{"compound": "triclinic C7H7BrN2S", "space_group": "No. 2", "system": "at 3 GPa", "method": "optPBE-vdW", "theoretical band gap E_g [eV]": 2.99}